When an O vacancy near the interface of SiO₂ on the polar faces of 4H-SiC (1.2 Å into the amorphous SiO2 from interface 2, the C face, (000-1), of 4H-SiC against SiO2, total charge 0, reaction: Si-Si + H2O → Si-OH + H-Si) is calculated with r2SCAN+rVV10 (remark: one path at one site in one model; not checked against measurements), the reaction energy (final less initial state) is -2.28 eV.
We ran r2SCAN+rVV10 on an O DB with two Al back bonds near the amorphous Al₂O₃/monolayer MoS₂ interface (1.6 Å into the amorphous Al2O3 from interface 1, total charge 0, reaction: O-H + H′2 → O-H′ + HH′) (remark: one path at one site in one model; an end point may not be fully relaxed; the path dips below its start; not checked against measurements) and found that its reaction energy (final less initial state) is 0.00 eV.
We ran HISS on a regular Si-Ge bond near the interface of SiO2 on Ge(001) (0.2 Å into the amorphous SiO2 from interface 2, total charge 0, reaction: Si-Ge + HF → Si-F + H-Ge) (remark: one path at one site in one model; an end point may not be fully relaxed; the path dips below its start; not checked against measurements) and found that its reaction energy (final less initial state) is -0.38 eV.
When a normal, non-defective Si-O bond near the interface of HfO₂/SiO₂ on silicon(110) (1.0 Å into the amorphous SiO2 from interface 1, the upper (110) face of Si against SiO2, total charge 0, reaction: among the atoms of Si-O + H2, a step that breaks H-H and forms O-H and Si-H) is calculated with DFT-HSE06 (remark: one path at one site in one model; may include a change elsewhere in the stack; the reactants have a lower arrangement; not checked against measurements), the reaction energy (final less initial state) is 0.88 eV.